DFT results

Co₁₀Ge₃O₁₆ [R3̄m, no. 166] by r²SCAN+U shifted to the HSE06 gap → refractive index at 589 nm (across c) 2.09, refractive index at 589 nm (along c) 2.08